First-principles data

| Crystal | Symmetry | Method | Result |
|---|---|---|---|
| SrBe₂N₂ | No. 140 | r2SCAN | high-frequency dielectric constant ε_∞ (r2SCAN) 4.66 |
| P2S3 | C2 | r²SCAN+D4 | min ω_opt(Γ) 58 cm⁻¹; highest zone-centre vibrational frequency including the LO shift 513 cm⁻¹ |
| ReOs | Pmma | r2SCAN | atomic volume 14.3 Å³ per atom |
| Cu₃Tl₂Al₈Pb₂ | No. 139 | r2SCAN | atomic volume 20.6 Å³ per atom |
| BaAgSb | No. 194 | r2SCAN | D_calc 6.38 g/cm³; energy above the lowest-energy combination of other phases -111 meV atom⁻¹; E_coh 3.42 eV per atom |
| Ti₂Cu₂SiP | No. 99 | linear response in r²SCAN | EPC constant λ calculated with r2SCAN 0.25 |
| HfAlGe | No. 63 | r2SCAN | D_calc 8.70 g/cm³; energy above the lowest-energy combination of other phases 61 meV atom⁻¹; E_coh 5.10 eV per atom; DOS at the Fermi level 0.42 per eV per atom |
| KBaIr₄Sb₄ | No. 65 | r²SCAN+rVV10 | D_calc 9.70 g/cm³; energy above the lowest-energy combination of other phases 66 meV atom⁻¹; E_coh 4.91 eV per atom; DOS at the Fermi level 0.41 per eV per atom |